Calculated properties

Formula, System, Theory, Vacuum level relative to the Fermi level [eV], "min. distance, first deposited layer to substrate niobium atoms [Å]", QTAIM (Bader) charge per atom of the first layer [e], Magnitude of the topmost atomic layer's Hirshfeld magnetic moment per atom (spin only) [μB], "d-band centre of the outermost atomic layer, referenced to the Fermi energy [eV]"
pseudomorphic Au overlayer on Nb(110), film thickness 1 ML, r2SCAN+rVV10, 4.39, 2.80, -0.44, 0.00, -4.37